Simulation summary

Compound & Space group & Method & Energy of formation [eV per atom] \\
\hline
Ca3La5Sr6 & Pm & PET-OMAD-S (machine-learned potential) & 0.14 \\